Q: What does AM05 give for orthorhombic Ir2 Pt1 (Immm)?
A: The volume is 14.3 Å³/atom.

Q: What does optB86b-vdW give for tetragonal Ca1 Ir2 Zr1 (P4/mmm) (biaxial ε_∥ = -4.5%, (001) plane)?
A: The energy relative to the unstrained cell is 58.51 meV/atom and the mean in-plane stress, positive in tension is -10.90 GPa.